DFT (r2SCAN) predicts that GaIrFe<sub>6</sub> in R-3m has an elastic stiffness constant C<sub>13</sub> of 91.38 GPa, an elastic stiffness constant C<sub>33</sub> of 341.4 GPa, an elastic stiffness constant C<sub>44</sub> of 56.85 GPa, a largest atomic spin magnetic moment of 3.026 μB, a Hill-averaged Poisson ratio of 0.326 and a longitudinal sound speed in the polycrystalline material of 5.272 km/s.
evGW0@r2SCAN predicts that TiAl<sub>2</sub>BaO<sub>6</sub> in P4/mmm (using the BaAl<sub>2</sub>HfO<sub>6</sub> cell parameters) has a calculated energy gap of 1.53 eV.
mBEEF gives FeCo in R-3m (remark: doubtful: it includes the strain energy of another functional's geometry) a ΔE (vs. C2/m phase) of -209.1 meV per atom.
SevenNet-l3i5 (machine-learned potential) gives Sn<sub>3</sub>SbO<sub>4</sub>F<sub>3</sub> in R3 a volume of 20.3 Å^3/atom.
DFT (PBEsol) gives Sc4RuPd2Zn in R-3m (remark: without LO-TO splitting) a highest phonon wavenumber at q = 0 (without LO–TO splitting) of 255 cm^-1.
MS-PBEl gives AuAgEu<sub>2</sub>As<sub>2</sub> in P-6m2 a mean density of states in a window of roughly ±0.2 eV centred on E<sub>F</sub> of 1.155 states/eV per atom, a spin polarization near E<sub>F</sub> of 98.30 % and a largest atomic spin magnetic moment of 6.589 μB.
sX-LDA gives InGa2BP4 in Pm (remark: doubtful: it includes the strain energy of another functional's geometry) an E − E(Amm2 ordering) of -22.77 meV per atom.
LDA (VWN) gives CdAg3 in Cmcm (remark: doubtful: it includes the strain energy of another functional's geometry) a ΔE (vs. Pm-3m phase) of 13.79 meV per atom.
PET-OMat-S (machine-learned potential) gives Lu<sub>2</sub>GeSe in R-3m an elastic stiffness constant C<sub>44</sub> of 56.75 GPa, a Hill-averaged Poisson ratio of 0.238, a longitudinal sound speed in the polycrystalline material of 3.746 km/s, a transverse elastic wave velocity in the polycrystal of 2.197 km/s and a θ<sub>D</sub> from elastic constants of 253.0 K.
hybrid DFT (HSE06) predicts that ZrHfSbP in P-6m2 has a lowest zone-center optical phonon frequency (negative if imaginary) of 86.52 cm^-1.
MS1 predicts that Al<sub>2</sub>CuAgS<sub>4</sub> in I-42m has a directional harmonic mean hole mass ⟨1/m<sub>h</sub>*⟩⁻¹ of 0.798 m0.
r2SCAN+D3(BJ) gives P<sub>2</sub>S<sub>3</sub> in P2<sub>1</sub>/c (using the As<sub>2</sub>S<sub>3</sub> cell parameters) a directional harmonic mean hole mass ⟨1/m<sub>h</sub>*⟩⁻¹ of 1.538 m0.